crystal; symmetry; case; theory; remark; result
tetragonal Mn₃Si₄; #139; -; GGA-PBEsol; -; bulk modulus K 232 GPa
monoclinic ordered Mg₀.₇₅Zn₀.₂₅Se₀.₂₅Te₀.₇₅; #8; (100) plane strained biaxially by +1.5%, remaining dimensions unchanged; HSE; -; minimum optical phonon frequency ω_min at the Γ point (imaginary modes negative) 45.08 cm^-1
AlZn; I41/amd; -; SG4; -; "density of states within about 0.2 eV of the Fermi energy 0.311 states/eV per atom; average band velocity magnitude at EF 15.03 10⁵ m/s; direction-averaged Drude plasma frequency 11.52 eV; in-plane Drude plasma frequency 11.72 eV; Drude ħω_p (c-axis component) 11.11 eV; direction-averaged ρλ 5.980 10⁻¹⁶ Ω m²"
tetragonal ordered Sc₀.₈₇₅Ga₀.₁₂₅N; #123; -; r²SCAN; -; direction-averaged hole mass mh (harmonic mean) 0.363 m_e
tetragonal Li₄TiS₄; #121; -; HSE12s; without LO-TO splitting; highest Γ-point phonon frequency 509 cm^-1
tetragonal Y₂PtZn; #123; -; MACE-MPA-0 (machine-learned potential); -; "elastic tensor component C44 36.31 GPa; Poisson's ratio (Hill) 0.305; vL (polycrystal) 3.898 km/s; transverse wave speed cT in a polycrystalline solid 2.063 km/s; θD^el 244.8 K"
tetragonal LaNiPdAs₂; #119; -; PBEsol+DMFT; -; "largest long-lived d-shell local moment in the paramagnetic state 0.049 μ_B; maximum equal-time d-shell moment 0.970 μ_B; m*/m_band 1.179"
trigonal ScInGaN₃; #156; -; r²SCAN; -; average electron effective mass 0.41 m_e
trigonal ordered In₀.₅Ga₀.₅S₀.₇₅Se₀.₂₅; #156; -; HSE06+D3; -; mean atomic volume 25 Å³/atom
rhombohedral KAgCl₂; #166; -; LDA; -; formation energy per atom -1.2 eV per atom
VWMoRu; F-43m; -; r²SCAN; without LO-TO splitting; highest Γ-point phonon frequency 241 cm^-1
tetragonal CoRh₄Ti₅; #123; -; r2SCAN+rVV10; -; formation energy per atom -0.7 eV per atom
ScPt7; Fm-3m; -; HSE; -; computed energy band gap 0.0 eV
AlY4Ga3; P4/mmm; -; r²SCAN; -; "ρ 5.366 g/cm³; avg. NN distance rNN 3.094 Å; a-axis length 5.056 Å; unit-cell edge length c 7.162 Å; average distance from the Al site to its 8 nearest neighbors 3.107 Å"
Ta2W2Nb; I4mm; -; r²SCAN; -; mean atomic volume 17 Å³/atom
tetragonal WNi₄; #139; -; GGA-PBEsol; -; bulk modulus K 242 GPa
triclinic RbAuSe₂O₈; #2; -; HSE; -; computed energy band gap 3.6 eV
tetragonal Pd₂InCu₃; #123; in the unit cell of Pd₂AgCu₃; r²SCAN; -; product of resistivity and electron mean free path along the c direction 10.10 10⁻¹⁶ Ω m²
tetragonal LuNiSiN; #129; -; TPSS; -; density of states within about 0.2 eV of the Fermi energy 0.323 states/eV per atom
tetragonal Nb₃Ru; #123; -; HSE; doubtful: it includes the strain energy of another functional's geometry; formation energy per atom -0.3 eV per atom
RbYRuH6; F-43m; -; PBE0; -; mean atomic volume 11 Å³/atom
hexagonal Re₃Ru₅; #187; -; GGA-PBEsol; -; mean atomic volume 14 Å³/atom
Ta2W7; P-3m1; -; r2SCAN-L; -; density of states within about 0.2 eV of the Fermi energy 0.345 states/eV per atom
hexagonal CsNbS₂; #187; -; GGA-PBEsol; -; formation energy per atom -1.2 eV per atom